First-principles data

the reaction of the silicon oxynitride model cluster Si(NHSiH3)(OSiH3)(OH)-OSiH3 with HF in water to break the Si–O bond (plus 3 explicit H2O, etchant conc. 1 M, proceeding associatively) was studied in r2SCAN-D4/SMD//B3LYP-D4 (remark: this method missed its lab check), where its Gibbs free energy of the reactant complex relative to the separated reactants at 25 °C equals 22.3 kJ/mol, its Gibbs free energy of the first transition state (Si-F bond formation) relative to the separated reactants at 25 °C equals 50.3 kJ/mol, its Gibbs energy change from the separated reactants to the first intermediate (adduct) at 25 °C equals 40.1 kJ/mol, its ΔG of the second intermediate vs. separated reactants (adduct, 25 °C) equals 39.2 kJ/mol, its relative Gibbs energy of intermediate 3 (adduct, 25 °C, separated reactants = 0) equals 38.0 kJ/mol and its G_rel of the product complex (25 °C, reference: infinitely separated reactants) equals 15.2 kJ/mol.

Within ωB97M-V//ωB97X-D3(BJ), gaseous HfBr (name: hafnium monobromide) (remark: spin-contaminated) is found to have an energy change on structural relaxation of the cation after vertical ionization of -0.14 eV.

Within a mean-field microkinetic model on RPBE//rev-vdW-DF2 (worse than guessing on published processes), the CpMo(CO)2NO/H2O thermal ALD process for Mo on Mo(321) (doses: 10 Pa for 2 s then 100 Pa for 10 s, with 5 s purges) (remark: this model missed its lab check; every site acts as a step edge in the model; the model has no sink for the precursor's carbon, so any that stays limits growth; saturation is unsure, as dense layers rebuild the surface) is found to have a T_low of the atomic layer deposition window, scanned from 50 to 400 °C of 375 °C.

Within r2SCAN ΔSCF on r2SCAN+rVV10 geometries, a C atom (in C6H19N2Si, which has no bond to the surface; bonded to 3 H and Si; C-Si 1.87 Å) of reacted SiMe2(NMe2)2 (turned into C6H19N2Si (with H from the slab, with no bond to the surface)) on H_fcc/Ru(0001) at θ_H = 1 (adsorbate coverage of 0.99 per nm²) (remark: not checked against measurements; other products may be lower; a charge-transfer final state, so the main line may lie higher) is found to have a C 1s core-level shift relative to C bonded to 3 H and Si in gas-phase SiMe2(NMe2)2 after adding the work function of the adsorbate-free surface of 1.75 eV and a final-state (screening) part of the C 1s shift (relative to C bonded to 3 H and Si in gaseous SiMe2(NMe2)2, after adding the adsorbate-free surface's work function) of -1.28 eV.

monoclinic La2C2Cl (space group C2/c, no. 15) (crystal structure from r²SCAN, cell edges b, c, a in order of increasing length) was studied in HSE06 + Boltzmann transport with a constant relaxation time (remark: the same calculation in r2SCAN missed its lab check on Hall coefficients for a constant mean free path; the mean Hall coefficient's sign depends on the scattering that is assumed; so anisotropic that a polycrystal's value can lie far from the mean; numerically unsure, as it hardly conducts in one direction), where its ordinary RH at 295 K (low-field limit, directional average, negative if electron-like) equals -6.34 ×10⁻¹⁰ m³/C.

the reaction Al(N(CH3)2)Cl2* → AlCl2* + N(CH3)2* on Al-terminated θ-CuAl2(001) was studied in harmonic transition-state theory on r2SCAN+rVV10//rev-vdW-DF2 (remark: the same calculation in rev-vdW-DF2 missed its lab check on barriers), where its 200 °C forward rate constant, log10(k/s⁻¹) equals 0.9, its 300 °C forward rate constant, log10(k/s⁻¹) equals 3.1, its 400 °C forward rate constant, log10(k/s⁻¹) equals 4.7, its log10 of the backward rate constant in site⁻¹ s⁻¹ at 300 °C and unit coverages equals 6.4 and its log10 of the reaction probability per incident gas molecule at 300 °C equals 0.0.

the gas-phase reaction GeH3(SMe) → GeH3 + SMe was studied in PBE0-D3(BJ) (remark: not checked against measurements), where its bond-breaking enthalpy at 298 K equals 301.3 kJ/mol and its reaction entropy ΔSr (298 K, 1 bar) equals 151 J/(mol K).

the electron-induced dipolar dissociation of gaseous BH2(NCO) into H⁻ and BH(NCO)⁺ was studied in CCSD(T)//ωB97X-D3(BJ) (remark: not checked against measurements), where its thermodynamic energy threshold E_thr at 0 K equals 10.60 eV.

Within a mean-field microkinetic model on rev-vdW-DF2 (worse than guessing on published processes), thermal ALD of WSi2 on the Si-terminated (112) face of WSi2 in its tetragonal structure (W(CH3)6 pulse then SiH3CH3 pulse) (doses: 10 Pa for 2 s then 100 Pa for 10 s, with 5 s purges) (remark: this model missed its lab check; growth from the precursor alone may be false; the model has no sink for the precursor's carbon, so any that stays limits growth; saturation is unsure, as dense layers rebuild the surface; no growth of WSi2, with solid C favoured; that may be false, as this functional puts deposition too far uphill) is found to have a net growth per cycle (GPC) of Si at 400 °C of 0.072 atoms/nm² and a net growth per cycle (GPC) of W at 400 °C of 0.036 atoms/nm².

HCN* → CN* + H* on the Si-terminated NbSi2(10-12) surface was studied in rev-vdW-DF2 (remark: not checked against measurements), where its energy of reaction with all species adsorbed separately equals 0.34 eV.

Within ωB97X-D3(BJ), gaseous Hf(OMe)4⁺ (doublet, cation of: tetramethoxohafnium) is found to have a smallest hafnium–oxygen internuclear separation (central atom to ligand) of 1.893 Å, a maximum Hf–O distance (central atom to ligand) of 2.214 Å, a minimum O-Hf-O angle of 103 deg and a widest angle at hafnium between two Hf–O bonds of 116 deg.

Within scalar-relativistic Hartree-Fock, a two-atom system of uncharged Xe and Re in free space (lowest-energy state found, classical scattering from the repulsive branch, as a function of c.m. collision energy) (remark: not checked against measurements) is found to have a transport cross section at 100 eV of 6.11 Å², a transport cross section at 300 eV of 3.89 Å², a transport cross section at 1000 eV of 2.20 Å² and a transport cross section at 3000 eV of 1.23 Å².